Within HSE06, F on O's site in KC3O4N3 [C2/m] (site 8j at 0.19 0.25 0.69) is found to have a (+1/0) charge transition level above the VBM of 0.51 eV, a (+1/0) charge transition level below the CBM of 1.09 eV, a (0/−1) charge transition level above the VBM of 1.48 eV and a (0/−1) charge transition level below the CBM of 0.12 eV.

Ba_{Zr} in monoclinic zirconia [P21/c, monoclinic] was studied in r2SCAN (remark: the host may rearrange around Ba_Zr(+2); the host may rearrange around Ba_Zr(+1); a lower state of Ba_Zr(+1) may be missing; a lower state of Ba_Zr(+2) may be missing), where its (+2/+1) charge transition level above the VBM equals -0.51 eV.

Within HSE06, Zn on In's site in AgZn2InTe4 [I-42m] is found to have a (0/−1) charge transition level above the VBM of 0.05 eV and a (0/−1) charge transition level below the CBM of 1.48 eV.

Within r2SCAN with HSE06 band edges, N on S's site in SrSc2S4 [Pnma] (site 4c at 0.09 0.25 0.57) (remark: further charges may be stable) is found to have a (+2/−1) charge transition level above the VBM of 0.37 eV and a (+2/−1) charge transition level below the CBM of 1.96 eV.